Computed values

- cubic MnRbCsH6 [No. 216]: GGA-PBE electron band mass 3.01 mₑ
- PtSnS4, isolated sheet: optB88-vdW electron band mass 0.51 mₑ